Calculated properties

* ordered Sn0.125Ge0.875 (P-4m2), neutral V_Ge (site 2 of 4), Ge-rich limit, 32-atom supercell: DFT-PBEsol E_f 1.50 eV